intermetallic Mg2Rh2Al (100) surface (space group P4/mbm), d_slab = 12.6 Å
functional: r2SCAN meta-GGA
N(E) within ~0.2 eV of E_F: 0.387 states/eV per atom

sodium tantalum sulfide (Na3TaS4) (space group I-42m), (100) facet, d_slab = 15.4 Å
functional: r2SCAN meta-GGA
calculated VBM–CBM gap: 2.19 eV